First-principles data

Calculations on YPt₅ in P6/mmm with r2SCAN meta-GGA yield a ρλ along the worst axis of 13.3 ×10⁻¹⁶ Ω m². Calculations on ScCoGe in P6̄2m with r2SCAN meta-GGA yield a per-atom electron population of the occupied Ge(4p) states of 3.4 and an occupied Ge 4p band center relative to the Fermi level of -2.97 eV. Calculations on Ba₃AgIn in Cmcm with r2SCAN+rVV10 yield a total magnetic moment per atom of 0.00 μB/atom. With r2SCAN meta-GGA, we obtain for Pa(SO4)2Cl in P-3m1 an effective mass of electrons in the (001) plane of 19 mₑ and a conduction-band effective mass along c of 2.1 mₑ. With r2SCAN meta-GGA, we obtain for Na₃AgCl₄ in I4/mmm a CBM effective mass of 0.43 mₑ. Calculations on Mg₂Rh₃Ga in P3̄m1 with r2SCAN meta-GGA yield a hyperbolic window width of 0.00 eV and a mean ε2 over 800–2500 nm (interband only, no Drude term) of 17. With r2SCAN meta-GGA, we obtain for Cs₂RbGaF₆ in Fm3̄m an energy separation between the two highest valence bands of 0.00 eV. With r2SCAN+rVV10, we obtain for K₉BiP₄S₁₆ in P2₁2₁2 a calculated smallest same-k valence-to-conduction gap with SOC of 1.80 eV. Calculations on Sr₂NdCu₂GaO₇ in Ima2 with r2SCAN meta-GGA yield a T_N (without 4f moments) of 200 K, a molecular-field ordering temperature without the contribution of the 4f moments of 356 K, a Curie–Weiss temperature excluding 4f moments of -317 K, a magnon energy bandwidth of 413 meV and a maximum magnon velocity of 130 km/s. Calculations on KCuP₂O₆ in C2/c with r2SCAN meta-GGA yield a ΔE_hull of 62 meV/atom, a cohesive energy of 4.92 eV atom⁻¹ and a mass density of 3.00 g/cm³. With r2SCAN meta-GGA, we obtain for Sc₂PtSi₃ in Fmmm a 44 component of the elastic stiffness tensor in Voigt notation of 77.6 GPa, a 55 component of the elastic stiffness tensor in Voigt notation of 51.7 GPa and a 66 component of the elastic stiffness tensor in Voigt notation of 47.1 GPa. With r2SCAN meta-GGA, we obtain for Mg5Sn6 in Immm a volume-specific absorption cross-section σ_abs/V of a small sphere in H₂O (400–700 nm) of 17 μm²/μm³ and a volume-specific absorption cross-section σ_abs/V of a small sphere in H₂O (700–1350 nm) of 0.60 μm²/μm³. Calculations on NbO(PO4) in P4/n with r2SCAN meta-GGA yield a 16 component of the elastic stiffness tensor in Voigt notation of 1.7 GPa. With r2SCAN meta-GGA, we obtain for SrCaPt₂Zn₂ in P3̄m1 a Pt–Zn nearest-neighbor distance of 2.52 Å, a Ca–Zn nearest-neighbor distance of 3.10 Å and a Sr–Pt nearest-neighbor distance of 3.32 Å. Calculations on ZnInGaSn in F4̄3m with r2SCAN meta-GGA yield a DOS(E_F) of 0.42 per eV per atom. Calculations on Rb₂K₂CdAs₂ in R3̄m with r2SCAN+rVV10 yield an energy separation between the two highest valence bands of 0.28 eV.